Simulation summary

With PBEsol, we obtain for orthorhombic magnesium platinum oxide Mg$_{2}$PtO$_{4}$ in Cmmm, #65 a K$_{0}$ of 116 GPa.
With HSE06, we obtain for Sc2NiAl8 in P4/mmm a calculated band gap E$_{g}$ of 0.00 eV.
Calculations on tetragonal B$_{2}$PAs in I$\bar{4}$2d, #122 (-4.5% uniaxial strain parallel to [110]) with r²SCAN (remark: without LO-TO splitting) yield a highest optical phonon frequency at Γ of 825 cm⁻¹.
With GAM, we obtain for trigonal Sn$_{4}$Si$_{3}$C in P3m1, #156 ((0001)-plane biaxial strain: +1.5%) a N(E) within ~0.2 eV of E$_{F}$ of 0.085 states/eV per atom, an energy difference ΔE with respect to the unstrained lattice of 4.458 meV/atom and a mean in-plane stress (negative in compression) of 2.022 GPa.
Calculations on cubic intermetallic ZrAuCu$_{4}$ in F$\bar{4}$3m, #216 ((111)-plane biaxial strain: +0.8%) with EAM (force field) yield an energy difference ΔE with respect to the unstrained lattice of 1.265 meV/atom and a mean in-plane stress (negative in compression) of 1.813 GPa.
Calculations on tetragonal intermetallic TaRu$_{5}$ in P4/mmm, #123 (in the TaCu$_{5}$ lattice) with PBEsol yield a N(E) within ~0.2 eV of E$_{F}$ of 0.995 states/eV per atom, an isotropically averaged Drude plasma energy of 7.678 eV, a ħω_p,ab of 8.377 eV, a c-axis Drude plasma frequency of 6.042 eV, a ρ$_{0λ}$ averaged over transport directions of 4.883 10⁻¹⁶ Ω m² and a basal-plane ρλ of 4.012 10⁻¹⁶ Ω m².
With PBEsol, we obtain for rhombohedral La$_{2}$SbTe in R$\bar{3}$m, #166 a ρ$_{0λ}$ averaged over transport directions of 20.77 10⁻¹⁶ Ω m², a basal-plane ρλ of 21.05 10⁻¹⁶ Ω m², a c-axis resistivity scaling figure of merit (ρ$_{0λ}$) of 20.24 10⁻¹⁶ Ω m², a Hill-averaged Poisson ratio of 0.281, a longitudinal sound speed in the polycrystalline material of 3.893 km/s and a transverse sound velocity v$_{t}$ of the polycrystalline aggregate of 2.148 km/s.
Calculations on Mo4Ir3Rh in I4/mmm with BLYP yield a N(E) within ~0.4 eV of E$_{F}$ of 0.650 states/eV per atom.
Calculations on tetragonal lanthanum scandium indium nitride LaSc$_{2}$InN$_{4}$ in I4/mmm, #139 with HSE06 yield a calculated min. direct gap of 1.170 eV.
Calculations on monoclinic scandium hafnium oxide Sc$_{2}$HfO$_{5}$ in C2/c, #15 (in the Lu$_{2}$HfO$_{5}$ lattice) with PBEsol yield a lowest zone-centre optic mode frequency (negative when imaginary) of 86.83 cm⁻¹, an average high-frequency dielectric constant of 4.644 and a static refractive index n(0) averaged over directions of 2.155.
Calculations on In3Ga3SeS2Te3 in P1 with rVV10 (remark: doubtful: the gap is so narrow that the bands may be inverted) yield a directionally averaged hole effective mass (harmonic mean) of 0.181 m0.
With PBEsol, we obtain for Mg3GaN3 in P4/mmm a cell volume per atom of 11.8 Å³ per atom.